Calculated properties

1. 4H-SiC (space group P6₃mc) with 1.56% of the Si atoms replaced by Se (7.6×10²⁰ cm⁻³), ordered array of neutral impurities on quasi-cubic (k) sites, 4 nearest-neighbor C, pure host's r2SCAN lattice, local symmetry 3m, spin-orbit coupling neglected: HSE06 on r2SCAN geometries (remark: not checked against measurements; another form is close in energy, and other methods may prefer it) shift on doping of the lowest level into which the conduction band edge splits -0.114 eV, spectral weight of the lowest level into which the conduction band edge splits 78 %, shift on doping of the second-lowest level into which the conduction band edge splits 0.087 eV, spectral weight of the second-lowest level into which the conduction band edge splits 13 %
2. Ti-doped 2H-WSe₂ (P63/mmc, 12.5% of W sites substituted, 2.0×10²¹ cm⁻³), bulk layered structure, periodically repeated neutral impurities, r2SCAN+rVV10 lattice of the pure host, spin-orbit coupling not included: HSE06 on r2SCAN+rVV10 geometries (remark: not checked against measurements) shift on doping of the lowest level into which the conduction band edge splits 0.069 eV, spectral weight of the lowest level into which the conduction band edge splits 63 %, shift on doping of the second-lowest level into which the conduction band edge splits 0.302 eV, spectral weight of the second-lowest level into which the conduction band edge splits 25 %
3. 2H-MoSe2 (P63/mmc) with Re on 4.17% of the Mo sites (6.7×10²⁰ cm⁻³), bulk layered crystal, periodic array of neutral dopants, at the undoped r2SCAN+rVV10 lattice, no spin-orbit coupling: r2SCAN on r2SCAN+rVV10 geometries (remark: not checked against measurements; the conduction band edge is ill-defined) shift on doping of the lowest level into which the conduction band edge splits -0.099 eV, spectral weight of the lowest level into which the conduction band edge splits 18 %, shift on doping of the second-lowest level into which the conduction band edge splits -0.048 eV, spectral weight of the second-lowest level into which the conduction band edge splits 64 %, shift on doping of the third-lowest level into which the conduction band edge splits 0.012 eV, spectral weight of the third-lowest level into which the conduction band edge splits 16 %
4. substitutionally Nb-doped HfS₂ (P-3m1, 4.17% of Hf sites, 6.2×10²⁰ cm⁻³), bulk layered crystal, periodic array of neutral dopants, at the undoped r2SCAN+rVV10 lattice, site symmetry 2/m, no spin-orbit coupling: r2SCAN on r2SCAN+rVV10 geometries (remark: not checked against measurements; another form is close in energy, and other methods may prefer it) shift on doping of the lowest level into which the conduction band edge splits (majority spin) -0.688 eV, spectral weight of the lowest level into which the conduction band edge splits (majority spin) 9 %, shift on doping of the second-lowest level into which the conduction band edge splits (majority spin) -0.263 eV, spectral weight of the second-lowest level into which the conduction band edge splits (majority spin) 33 %, shift on doping of the third-lowest level into which the conduction band edge splits (majority spin) 0.070 eV, spectral weight of the third-lowest level into which the conduction band edge splits (majority spin) 44 %
5. AlAs (F-43m) with O on 3.12% of the As sites (6.8×10²⁰ cm⁻³), periodic array of neutral dopants, at the undoped r2SCAN lattice, site symmetry 3m, no spin-orbit coupling: r2SCAN meta-GGA (remark: not checked against measurements) shift on doping of the lowest level into which the conduction band edge splits (minority spin) -0.474 eV, spectral weight of the lowest level into which the conduction band edge splits (minority spin) 8 %, shift on doping of the second-lowest level into which the conduction band edge splits (minority spin) 0.018 eV, spectral weight of the second-lowest level into which the conduction band edge splits (minority spin) 65 %, shift on doping of the third-lowest level into which the conduction band edge splits (minority spin) 0.211 eV, spectral weight of the third-lowest level into which the conduction band edge splits (minority spin) 24 %
6. orthorhombic MgZnO₂ (Pmc2₁) doped with Ge at 3.12% of the Zn sites, i.e. 6.6×10²⁰ Ge per cm³, chemically ordered alloy, neutral supercell dopants, host r2SCAN lattice constants, m site symmetry, SOC neglected: LAK on r2SCAN geometries (remark: not checked against measurements; another form is close in energy, and other methods may prefer it; the conduction band edge is ill-defined) shift on doping of the lowest level into which the conduction band edge splits -1.278 eV, spectral weight of the lowest level into which the conduction band edge splits 18 %, shift on doping of the second-lowest level into which the conduction band edge splits 0.223 eV, spectral weight of the second-lowest level into which the conduction band edge splits 80 %
7. P-doped β-Ga₂O₃ (C2/m, 8.33% of Ga sites substituted, 3.2×10²¹ cm⁻³), periodically repeated neutral dopants, site with 4 O neighbors and point symmetry m, r2SCAN lattice constants of the pristine host, no SOC: LAK on r2SCAN geometries (remark: not checked against measurements; another form is close in energy, and other methods may prefer it; the conduction band edge is ill-defined) shift on doping of the lowest level into which the conduction band edge splits -1.830 eV, spectral weight of the lowest level into which the conduction band edge splits 22 %, shift on doping of the second-lowest level into which the conduction band edge splits 0.461 eV, spectral weight of the second-lowest level into which the conduction band edge splits 72 %
8. MgZnO₂ in space group Pmc2₁ doped to 1.3×10²¹ cm⁻³ with Sb on the Mg sublattice (6.25% of sites), chemically ordered alloy, neutral supercell dopants, host r2SCAN lattice constants, m site symmetry, SOC neglected: LAK on r2SCAN geometries (remark: not checked against measurements; another form is close in energy, and other methods may prefer it) shift on doping of the lowest level into which the conduction band edge splits -2.295 eV, spectral weight of the lowest level into which the conduction band edge splits 15 %, shift on doping of the second-lowest level into which the conduction band edge splits 0.301 eV, spectral weight of the second-lowest level into which the conduction band edge splits 80 %